Computed values

r²SCAN run on rhombohedral Sr2NCl (strontium nitride chloride) (R-3m, rhombohedral) finished: mean electron mass = 0.55 m_e